DFT results

Fe3Ge [I4/mmm]; r2SCAN; electrons per atom (filled shells, Fe 3d): 6.8; band centre from the Fermi level (filled shells, Fe 3d): -2.80 eV; electrons per atom (filled shells, Ge 4s): 1.5; band centre from the Fermi level (filled shells, Ge 4s): -10.15 eV; electrons per atom (filled shells, Ge 4p): 3.4; band centre from the Fermi level (filled shells, Ge 4p): -4.68 eV
Mn2GeS4 [Pnma]; r2SCAN; electrons per atom (filled shells, Mn 3d): 5.3; band centre from the valence band top (filled shells, Mn 3d): -2.95 eV; electrons per atom (filled shells, Ge 4s): 1.2; band centre from the valence band top (filled shells, Ge 4s): -10.99 eV; electrons per atom (filled shells, Ge 4p): 2.2; electrons per atom (filled shells, S 3p): 4.8
MoCoSr2O6 [P2_1/c]; r2SCAN+U; electrons per atom (filled shells, Co 3d): 7.1; band centre from the valence band top (filled shells, Co 3d): -2.60 eV; electrons per atom (filled shells, Mo 4d): 3.3; band centre from the valence band top (filled shells, Mo 4d): -4.93 eV; electrons per atom (filled shells, O 2p): 5.1; band centre from the valence band top (filled shells, O 2p): -2.88 eV
Ga3Au8Ba3 [C2/m]; r2SCAN; electrons per atom (filled shells, Ba 5p): 6.0; band centre from the Fermi level (filled shells, Ba 5p): -13.69 eV; electrons per atom (filled shells, Au 5d): 9.7; band centre from the Fermi level (filled shells, Au 5d): -4.63 eV; electrons per atom (filled shells, Ga 4s): 1.5; band centre from the Fermi level (filled shells, Ga 4s): -6.24 eV
SnZn2AuBa [I4mm]; r2SCAN; electrons per atom (filled shells, Ba 5p): 6.0; band centre from the Fermi level (filled shells, Ba 5p): -13.62 eV; electrons per atom (filled shells, Au 5d): 9.8; band centre from the Fermi level (filled shells, Au 5d): -4.67 eV; electrons per atom (filled shells, Zn 3d): 10; band centre from the Fermi level (filled shells, Zn 3d): -7.40 eV
Sn12Pd4La [Im-3]; r2SCAN; electrons per atom (filled shells, La 5d): 2.1; band centre from the Fermi level (filled shells, La 5d): -2.24 eV; electrons per atom (filled shells, La 4f): 0.2; band centre from the Fermi level (filled shells, La 4f): -1.10 eV; electrons per atom (filled shells, Pd 4d): 9.3; band centre from the Fermi level (filled shells, Pd 4d): -3.68 eV
Pd3SrBaP3 [Immm]; r2SCAN; electrons per atom (filled shells, Ba 5p): 6.0; band centre from the Fermi level (filled shells, Ba 5p): -13.14 eV; electrons per atom (filled shells, Pd 4d): 9.3; band centre from the Fermi level (filled shells, Pd 4d): -3.09 eV; electrons per atom (filled shells, P 3p): 4.0; band centre from the Fermi level (filled shells, P 3p): -3.61 eV
PaSiB [P-6m2]; r2SCAN; electrons per atom (filled shells, B 2p): 2.6; band centre from the Fermi level (filled shells, B 2p): -4.18 eV
W2YbLiO8 [P2/c]; r2SCAN; electrons per atom (filled shells, Yb 5d): 1.1; band centre from the valence band top (filled shells, Yb 5d): -3.33 eV; electrons per atom (filled shells, Yb 4f): 13; band centre from the valence band top (filled shells, Yb 4f): -1.26 eV; electrons per atom (filled shells, W 5d): 3.0; band centre from the valence band top (filled shells, W 5d): -4.17 eV
Ni2Hf2Sb [P4/mbm]; r2SCAN; electrons per atom (filled shells, Hf 5d): 3.1; band centre from the Fermi level (filled shells, Hf 5d): -2.73 eV; electrons per atom (filled shells, Ni 3d): 8.9; band centre from the Fermi level (filled shells, Ni 3d): -2.26 eV; electrons per atom (filled shells, Sb 5s): 1.5; band centre from the Fermi level (filled shells, Sb 5s): -10.73 eV
Ba2Pd2GaAl [Ibam]; r2SCAN+rVV10; electrons per atom (filled shells, Ga 4p): 2.3; band centre from the Fermi level (filled shells, Ga 4p): -2.95 eV; electrons per atom (filled shells, Al 3p): 2.2; band centre from the Fermi level (filled shells, Al 3p): -3.07 eV
Sc2S3 [R-3c]; r2SCAN; electrons per atom (filled shells, Sc 3d): 1.6; electrons per atom (filled shells, S 3p): 4.8; band centre from the valence band top (filled shells, S 3p): -2.13 eV
Ti2Sr3O6 [Immm]; r2SCAN+U; electrons per atom (filled shells, Ti 3d): 2.2; band centre from the Fermi level (filled shells, Ti 3d): -4.71 eV; electrons per atom (filled shells, O 2p): 5.1; band centre from the Fermi level (filled shells, O 2p): -5.30 eV
SnGe2Se3 [P3m1]; r2SCAN+rVV10; electrons per atom (filled shells, Sn 5s): 1.8; band centre from the valence band top (filled shells, Sn 5s): -6.16 eV; electrons per atom (filled shells, Sn 5p): 1.8; electrons per atom (filled shells, Ge 4s): 1.9; band centre from the valence band top (filled shells, Ge 4s): -7.33 eV; electrons per atom (filled shells, Ge 4p): 2.0
Sn3Ti2O10 [Cmm2]; r2SCAN; electrons per atom (filled shells, O 2p): 5.0; band centre from the valence band top (filled shells, O 2p): -2.65 eV
TiN [R3m]; r2SCAN; electrons per atom (filled shells, Ti 3d): 2.5; band centre from the Fermi level (filled shells, Ti 3d): -3.69 eV; electrons per atom (filled shells, N 2p): 4.2; band centre from the Fermi level (filled shells, N 2p): -5.07 eV
SrZn2Br6 [C2/c]; r2SCAN+rVV10; electrons per atom (filled shells, Zn 3d): 10; band centre from the valence band top (filled shells, Zn 3d): -5.50 eV; electrons per atom (filled shells, Br 4p): 5.7; band centre from the valence band top (filled shells, Br 4p): -1.43 eV
Fe5Co3 [I4/mmm]; r2SCAN; electrons per atom (filled shells, Fe 3d): 6.7; band centre from the Fermi level (filled shells, Fe 3d): -2.85 eV; electrons per atom (filled shells, Co 3d): 7.8; band centre from the Fermi level (filled shells, Co 3d): -2.67 eV
La4As3Se [I4/mmm]; r2SCAN+rVV10; electrons per atom (filled shells, La 5d): 1.9; electrons per atom (filled shells, La 4f): 0.2; band centre from the Fermi level (filled shells, La 4f): -2.16 eV; electrons per atom (filled shells, As 4s): 1.5; band centre from the Fermi level (filled shells, As 4s): -10.34 eV; electrons per atom (filled shells, As 4p): 3.8
OsCs4O4 [I4/m]; r2SCAN; electrons per atom (filled shells, Cs 5p): 5.9; band centre from the valence band top (filled shells, Cs 5p): -9.54 eV; electrons per atom (filled shells, Os 5d): 5.7; band centre from the valence band top (filled shells, Os 5d): -3.50 eV; electrons per atom (filled shells, O 2p): 5.1; band centre from the valence band top (filled shells, O 2p): -3.37 eV
RhNi6Mo [Fmmm]; r2SCAN; electrons per atom (filled shells, Mo 4d): 5.3; band centre from the Fermi level (filled shells, Mo 4d): -3.54 eV; electrons per atom (filled shells, Ni 3d): 8.8; band centre from the Fermi level (filled shells, Ni 3d): -1.97 eV; electrons per atom (filled shells, Rh 4d): 8.3; band centre from the Fermi level (filled shells, Rh 4d): -3.38 eV
Cs2RbOCl [Cmcm]; r2SCAN+rVV10; electrons per atom (filled shells, Cs 5p): 5.9; band centre from the valence band top (filled shells, Cs 5p): -8.79 eV; electrons per atom (filled shells, Rb 4p): 6.0; band centre from the valence band top (filled shells, Rb 4p): -11.55 eV; electrons per atom (filled shells, O 2p): 5.4; band centre from the valence band top (filled shells, O 2p): -0.32 eV
Eu2RhAl4Ge2 [I4/mmm]; r2SCAN; electrons per atom (filled shells, Al 3p): 1.9; band centre from the Fermi level (filled shells, Al 3p): -3.77 eV; electrons per atom (filled shells, Ge 4s): 1.3; band centre from the Fermi level (filled shells, Ge 4s): -8.46 eV; electrons per atom (filled shells, Ge 4p): 2.9; band centre from the Fermi level (filled shells, Ge 4p): -2.58 eV
Ga6IrCo5 [Cmmm]; r2SCAN; electrons per atom (filled shells, Ga 4p): 2.3; band centre from the Fermi level (filled shells, Ga 4p): -4.71 eV